Calculated properties

r2SCAN+rVV10 predicts that the molybdenum disilicide (110)/SrHg (110) interface has a work of separation W_sep of 1.82 J/m2, a shortest nearest-neighbor distance across the interface of 2.77 Å and a contact potential across the interface of 1.24 eV.
r2SCAN+rVV10 predicts that the zinc silicon arsenide (100)/calcium cyanamide (011̄2) interface has a work of separation W_sep of 0.351 J/m2, a shortest nearest-neighbor distance across the interface of 2.06 Å and an interfacial dipole of 1.46 eV.
r2SCAN+rVV10 gives Im-3m W(100) on Pnma GeS(100) (remark: this method failed a lab check: work of separation) a work of separation W_sep of 2.95 J/m2.
r2SCAN+rVV10 predicts that the PdCoO₂ (0001)/body-centered cubic tungsten (111) interface, lattice match 3 has a work of separation W_sep of 5.46 J/m2, a shortest nearest-neighbor distance across the interface of 2.39 Å and a contact potential across the interface of 0.0100 eV.
r2SCAN+rVV10 gives P63/mmc Ti2GaC(0001) on F-43m BN(100), fit 2 (remark: this method failed a lab check: work of separation) a work of separation W_sep of 5.69 J/m2.
r2SCAN+rVV10 gives the neodymium(III) sulfide (101)/germanium (110) interface, lattice match 2 a work of separation W_sep of 0.977 J/m2, a shortest nearest-neighbor distance across the interface of 2.28 Å and an interfacial dipole of -0.998 eV.
r2SCAN+rVV10 gives the cubic cadmium selenide (110)/copper gallium diselenide (101) interface a work of separation W_sep of 0.597 J/m2, a shortest nearest-neighbor distance across the interface of 2.41 Å and an interfacial dipole of -0.0922 eV.
r2SCAN+rVV10 predicts that Cmcm Ca3VN3(001) on F-43m ZnSe(110) has a work of separation W_sep of 1.11 J/m2, a shortest nearest-neighbor distance across the interface of 2.04 Å and an interfacial dipole of -1.28 eV.